Calculated properties

| compound | symmetry | case | functional | result |
|---|---|---|---|---|
| hexagonal MgNbB₄ | No. 191 | - | phonons alone in r2SCAN, at 300 K | electron MFP at room temperature from r²SCAN 7.6 nm |
| tetragonal magnesium fluoride | No. 136 | temperature: 300, grain: 20 | Boltzmann equation in PET-MAD, on a structure that the potential relaxed and DFT didn't | mean phonon thermal conductivity κph at room temperature and 20 nm grain size from the Boltzmann transport equation with a machine-learned interatomic potential 11.98 W m⁻¹ K⁻¹ |
| LiNbO3-type zinc metastannate | - | temperature: 300, bands: hse06, carriers: electrons, doping: 19 | r2SCAN's bands fitted to HSE06's (with spin-orbit coupling) | energy gap Eg of the band structure used, at the HSE06+SOC level 3.14 eV |
| cubic Hf₄Ru₃CuSb₄ | No. 215 | - | DFT-r2SCAN | crystallographic density Dx 10.66 g/cm^3; energy relative to competing phases -35 meV/atom; atomization energy per atom 5.52 eV/atom; electronic DOS g(EF) 0.57 per eV per atom |